Compound; Symmetry; Theory; K0 [GPa]; lab value
chalcopyrite CuGaSe2; I-42d; r2SCAN meta-GGA; 70; bulk modulus 71 GPa (chalcopyrite)